Compound  Case  Theory  Remark  Result
gaseous ZrCl3(StBu)  -  PBE0-D3(BJ)  -  dipole moment 3.13 D; HOMO energy -7.60 eV; calculated HOMO-LUMO gap 4.96 eV; zero-point energy 334.2 kJ/mol; standard entropy at 298 K 498 J/(mol K); harmonic wavenumber of the strongest infrared band 421 cm-1
isolated neutral Si–Sn diatomic system  lowest electronic state found, positive if the Sn end is positive  scalar-relativistic r²SCAN  the basis may hold a barely bound electron too tightly  dipole moment (0.45 Å apart) 0.28 D